First-principles data

[r2SCAN+rVV10] Ta9RhSb2 in P-3c1: shear elastic modulus = 99 GPa, Young's modulus = 258 GPa
[r2SCAN's bands fitted to HSE06's (with spin-orbit coupling)] SnGeS2 in P21/m: bandgap of the input band structure (HSE06 with SOC) = 1.46 eV